Q: What does transition-state theory on HSE06-D3(BJ)//r²SCAN+rVV10 give for the reaction O-H* + Ru(EtCp)2 → O-Ru(EtCp)* + EtCpH (Ru(EtCp)2 = bis(ethylcyclopentadienyl)ruthenium) at a full inhibitor layer of bis(dimethylamino)dimethylsilane (bound by SiMe2(NMe2)2 + H* → SiC4H12N* + C2H7N; 1.8 per nm²) on amorphous Al2O3 with 7.2 OH per nm² (1.11 nm² cell, gas at 10 Pa) (remark: not checked against measurements; one patch of a glass that a learned potential made; the slab has a lower form; with estimated vibrations)?
A: The log10 of the net rate per site in s⁻¹ at 150 °C, ignoring competing reactions is -38.5, the log10 of the net rate per site in s⁻¹ at 250 °C, ignoring competing reactions is -31.6 and the log10 of the net rate per site in s⁻¹ at 350 °C, ignoring competing reactions is -26.9.

Task: estimate the transition-state theory on HSE06-D3(BJ)//r²SCAN+rVV10 result for the reaction O-[C4H12NSi]* + Hf(NMe2)4 → O-Hf(NMe2)3* + [C4H12NSi]NMe2 (Hf(NMe2)4 = tetrakis(dimethylamido)hafnium) at a full inhibitor layer of bis(dimethylamino)dimethylsilane (bound by SiMe2(NMe2)2 + H* → SiC4H12N* + C2H7N; 2.1 per nm²) on a-SiO2 (4.1 OH/nm²) (at a gas pressure of 10 Pa, in a 1.45 nm² simulation cell) (remark: not checked against measurements; one patch of a glass that a learned potential made; the slab has a lower form; with estimated vibrations).
Answer: log10 of the net rate per site in s⁻¹ at 150 °C, ignoring competing reactions -22.5, log10 of the net rate per site in s⁻¹ at 250 °C, ignoring competing reactions -19.0 and log10 of the net rate per site in s⁻¹ at 350 °C, ignoring competing reactions -16.6

Q: What does transition-state theory on optB88-vdW//r²SCAN+rVV10 give for the reaction O-H* + Ru(dmbd)(CO)3 → O-Ru(CO)3(dmbd·H)* (Ru(dmbd)(CO)3 = tricarbonyl(2,3-dimethylbutadiene)ruthenium) on β-Si3N4(0001) with 6.0 OH and 6.0 NH per nm² (1.50 nm² cell, gas at 10 Pa) (remark: r2SCAN+rVV10 missed its lab check on sticking probabilities; the product can fall back, so it assumes a further step that takes 1 s; the saddle may be that of another motion; the slab has a lower form)?
A: The log10 of the net rate per site in s⁻¹ at 150 °C, ignoring competing reactions is -9.1, the log10 of the net rate per site in s⁻¹ at 250 °C, ignoring competing reactions is -10.3, the log10 of the net rate per site in s⁻¹ at 350 °C, ignoring competing reactions is -11.1 and the log10 of the net rate per site in s⁻¹ at 450 °C, ignoring competing reactions is -11.6.

Q: What does transition-state theory on rev-vdW-DF2//r²SCAN+rVV10 give for the reaction MoO2Cl2 → MoOCl2* + O* at a full inhibitor layer of butylphosphonic acid (bound by BuPO3H2 → PC4H10O3* + ½ H2; 5.7 per nm²) on bare ruthenium(0001) (at a gas pressure of 10 Pa, in a 1.57 nm² simulation cell) (remark: not checked against measurements; an inhibitor lifts off the surface, over an unknown barrier; from a constrained structure, not a true saddle; includes a rearrangement of the surface; other bonds change too; the adsorbed precursor is ionized, so this holds only at about one per cell; the inhibitors move aside, over an unknown barrier; the product can fall back, so it assumes a further step that takes 1 s; the reference layer relaxed to a lower form; the top may be a constrained point on the way into the layer; with estimated vibrations)?
A: The log10 of the net rate per site in s⁻¹ at 250 °C, ignoring competing reactions is -13.5, the log10 of the net rate per site in s⁻¹ at 400 °C, ignoring competing reactions is -11.9 and the log10 of the net rate per site in s⁻¹ at 550 °C, ignoring competing reactions is -12.1.